CoPt intermetallic (No. 51), at 20 GPa | HSE06 | calculated VBM–CBM gap 0.00 eV [measured: CoPt (phase not stated) at ambient pressure: band gap 0 eV (metallic, no gap)]
Sc4NO3 (Pm-3m) | r2SCAN+rVV10 | V/N 11.1 A^3/atom
ScVTa₂O₈ (scandium vanadium tantalum oxide) (No. 3), -3% biaxial strain in the (001) plane | PBEsol | net spin moment 0.17 μB per atom
CaCu2Ga (R-3m) | TM | near-Fermi-level density of states (DOS, window half-width ≈ 0.2 eV) 0.424 states/eV per atom | mean Fermi speed 7.157 10⁵ m/s